According to harmonic transition-state theory on r²SCAN+rVV10//rev-vdW-DF2, the reaction Si2H6* → SiH3SiH2* + H* on Rh(111) precovered with 1.9 acac per nm² (1.57 nm² cell, acac: acetylacetonate) (remark: the same calculation in rev-vdW-DF2 missed its lab check on clean surfaces' barriers; an adsorbed state may be short-lived; only a state on top of the layer, and a chemisorbed one may have been missed; it may split as it lands; the saddle is mainly another motion than the bond's breaking; the slab's lower magnetic state isn't used) has a 200 °C forward rate constant, log10(k/s⁻¹) of 7.8, a 300 °C forward rate constant, log10(k/s⁻¹) of 8.3 and a 400 °C forward rate constant, log10(k/s⁻¹) of 8.7.
At the harmonic transition-state theory on rev-vdW-DF2 level, the reaction H2* + F* → HF* + H* on Mo(110) precovered with 7.1 F per nm² (1.12 nm² cell) (remark: this method missed its lab check on clean surfaces' barriers; the layer rearranges into a higher form than its reference, and a lower one may exist) shows a log10 of the forward rate constant in site⁻¹ s⁻¹ at 200 °C and unit coverages of 4.9, a log10 of the forward rate constant in site⁻¹ s⁻¹ at 300 °C and unit coverages of 6.2 and a log10 of the forward rate constant in site⁻¹ s⁻¹ at 400 °C and unit coverages of 7.2.
At the harmonic transition-state theory on rev-vdW-DF2 level, the Ti(NH3)F2*-to-Ti(NH2)(HF)F* step over the N/Ti-terminated TiN(100) facet (remark: this method missed its lab check on barriers; probably too high; only an estimate, as no saddle converged) shows a 200 °C forward rate constant, log10(k/s⁻¹) of -8.7, a 300 °C forward rate constant, log10(k/s⁻¹) of -4.8, a 400 °C forward rate constant, log10(k/s⁻¹) of -2.0 and a decadic logarithm of the backward rate coefficient in s⁻¹ at 300 °C of 7.2.
At the harmonic transition-state theory on RPBE//rev-vdW-DF2 level, the reaction SiHCl3* → SiHCl2* + Cl* on Cu(111) (remark: the reactant is unbound in this method, so this means little) shows a 200 °C forward rate constant, log10(k/s⁻¹) of 0.4, a 300 °C forward rate constant, log10(k/s⁻¹) of 2.6 and a 400 °C forward rate constant, log10(k/s⁻¹) of 4.1.
At the harmonic transition-state theory on rev-vdW-DF2 level, the surface reaction CH3NH_ads → CH2NH_ads + H_ads on Al3Sc(111), Al/Sc termination (remark: this method missed its lab check on barriers) shows a 200 °C forward rate constant, log10(k/s⁻¹) of 4.5, a 300 °C forward rate constant, log10(k/s⁻¹) of 5.9, a 400 °C forward rate constant, log10(k/s⁻¹) of 6.9 and a common logarithm of the rate constant of the back reaction in s⁻¹ per site, at 300 °C and unit coverages of 4.2.
According to harmonic transition-state theory on rev-vdW-DF2, the surface reaction cyclo[CH(SiH)CHCHCHCH]* → cyclo[CH(Si)CHCHCHCH]* + H* on a C54-TiSi2(111) surface terminated by Si (remark: this method missed its lab check on barriers) has a 200 °C forward rate constant, log10(k/s⁻¹) of 8.4, a 300 °C forward rate constant, log10(k/s⁻¹) of 9.2, a 400 °C forward rate constant, log10(k/s⁻¹) of 9.8 and a common logarithm of the rate constant of the back reaction in s⁻¹ per site, at 300 °C and unit coverages of 10.9.
At the harmonic transition-state theory on RPBE//rev-vdW-DF2 level, surface decomposition of SiClI* to SiCl* + I* on the Si termination of Mo3Si(110) shows a 200 °C forward rate constant, log10(k/s⁻¹) of 11.0, a 300 °C forward rate constant, log10(k/s⁻¹) of 11.3, a 400 °C forward rate constant, log10(k/s⁻¹) of 11.6 and a common logarithm of the rate constant of the back reaction in s⁻¹ per site, at 300 °C and unit coverages of 9.6.
At the harmonic transition-state theory on optB88-vdW//rev-vdW-DF2 level, the reaction CH3NC* → CH2NC* + H* on Al/Ir-terminated IrAl(110) (remark: the same calculation in rev-vdW-DF2 missed its lab check on barriers) shows a 200 °C forward rate constant, log10(k/s⁻¹) of 0.2, a 300 °C forward rate constant, log10(k/s⁻¹) of 2.1, a 400 °C forward rate constant, log10(k/s⁻¹) of 3.5 and a common logarithm of the rate constant of the back reaction in s⁻¹ per site, at 300 °C and unit coverages of 6.1.
At the harmonic transition-state theory on rev-vdW-DF2 level, the reaction CH3CHCH2* → CH3CHCH* + H* on Si-terminated IrSi(011) (axes b < a < c) (remark: this method missed its lab check on barriers) shows a 200 °C forward rate constant, log10(k/s⁻¹) of 6.2, a 300 °C forward rate constant, log10(k/s⁻¹) of 7.4, a 400 °C forward rate constant, log10(k/s⁻¹) of 8.3, a common logarithm of the rate constant of the back reaction in s⁻¹ per site, at 300 °C and unit coverages of 8.2 and a base-10 logarithm of the reactive sticking coefficient at 300 °C of -0.9.
At the harmonic transition-state theory on optB88-vdW//rev-vdW-DF2 level, the conversion of surface-bound Al(CH3)3F and RuF4 into surface-bound Al(CH3)2F and Ru(CH3)F4 on Ru(0001) (remark: the same calculation in rev-vdW-DF2 missed its lab check on barriers; a bond is so stretched that an adsorbate may be little more than its pieces; a pose with a barely broken bond is lower; the path may not begin at the reactant's pose; only an estimate, as no saddle converged; a reactant or product has no intact minimum; further bonds break past the saddle) shows a log10 of the forward rate constant in site⁻¹ s⁻¹ at 200 °C and unit coverages of -1.6, a log10 of the forward rate constant in site⁻¹ s⁻¹ at 300 °C and unit coverages of 0.9 and a log10 of the forward rate constant in site⁻¹ s⁻¹ at 400 °C and unit coverages of 2.6.
At the harmonic transition-state theory on optB88-vdW//rev-vdW-DF2 level, CCCCC(ads) → CCC(ads) + C2(ads) on TaSi2(10-12) with Si termination (remark: the same calculation in rev-vdW-DF2 missed its lab check on barriers; the surface itself rearranges) shows a 200 °C forward rate constant, log10(k/s⁻¹) of 6.5, a 300 °C forward rate constant, log10(k/s⁻¹) of 7.8, a 400 °C forward rate constant, log10(k/s⁻¹) of 8.7 and a common logarithm of the rate constant of the back reaction in s⁻¹ per site, at 300 °C and unit coverages of 3.6.
At the harmonic transition-state theory on rev-vdW-DF2 level, Al(N(CH3)2)Cl* decomposition to Al(N(CH3)2)* + Cl* on the aluminum-terminated (110) surface of Al3Ti (remark: this method missed its lab check on barriers) shows a 200 °C forward rate constant, log10(k/s⁻¹) of 3.7, a 300 °C forward rate constant, log10(k/s⁻¹) of 5.3, a 400 °C forward rate constant, log10(k/s⁻¹) of 6.4 and a common logarithm of the rate constant of the back reaction in s⁻¹ per site, at 300 °C and unit coverages of 13.0.
At the harmonic transition-state theory on rev-vdW-DF2 level, CCCC(a) → 2 C2(a) over the Co/Si-terminated CoSi(100) facet (remark: this method missed its lab check on barriers) shows a 200 °C forward rate constant, log10(k/s⁻¹) of 2.3, a 300 °C forward rate constant, log10(k/s⁻¹) of 4.0, a 400 °C forward rate constant, log10(k/s⁻¹) of 5.2 and a common logarithm of the rate constant of the back reaction in s⁻¹ per site, at 300 °C and unit coverages of 2.8.
At the harmonic transition-state theory on rev-vdW-DF2 level, *CH3O → *CH3 + *O over Ir(111) (remark: this method missed its lab check on barriers) shows a 200 °C forward rate constant, log10(k/s⁻¹) of -0.9, a 300 °C forward rate constant, log10(k/s⁻¹) of 1.5, a 400 °C forward rate constant, log10(k/s⁻¹) of 3.3 and a common logarithm of the rate constant of the back reaction in s⁻¹ per site, at 300 °C and unit coverages of -3.4.
According to harmonic transition-state theory on RPBE//rev-vdW-DF2, the dissociation of MoOI2* into MoOI* and I* on Si-terminated hexagonal MoSi2(10-11) (remark: the barrier may be too low, as DFT didn't follow the whole path) has a 200 °C forward rate constant, log10(k/s⁻¹) of 6.1, a 300 °C forward rate constant, log10(k/s⁻¹) of 7.1 and a 400 °C forward rate constant, log10(k/s⁻¹) of 7.9.
At the harmonic transition-state theory on optB88-vdW//rev-vdW-DF2 level, the elementary step cyclo[C(CH3)(SiCl)CHCHCHCH]* → C5H4Me* + SiCl* on the silicon-terminated PtSi(011) surface (cell with b < a < c) (remark: the same calculation in rev-vdW-DF2 missed its lab check on barriers; the surface itself rearranges; no saddle, as the path falls straight to the products) shows a 200 °C forward rate constant, log10(k/s⁻¹) of 6.7, a 300 °C forward rate constant, log10(k/s⁻¹) of 8.0 and a 400 °C forward rate constant, log10(k/s⁻¹) of 9.0.